Simulation summary

Compound	Symmetry	Case	Functional	Volume [Å³ per atom]
O$_5$PtY$_2$	C2/m	nonmagnetic calculation	r2SCAN	13.4
Cr$_2$NiRb$_2$Te$_4$	Fmmm	-	r2SCAN+rVV10	31.2
AgNbS$_2$	P2$_1$/m	nonmagnetic calculation	r2SCAN+rVV10	19.3
La2PtO5	P21/c	-	r2SCAN+rVV10	13.3